Calculated properties

r²SCAN run on GaAs in F-43m, ordered substitutional alloy with Mg occupying 1/8 of the Ga sites, neutral Ga7MgAs8 supercell, space group F-43m (remark: good to about 1 Å³) finished: volume change per Mg atom relative to the pure host = 7.2 Å³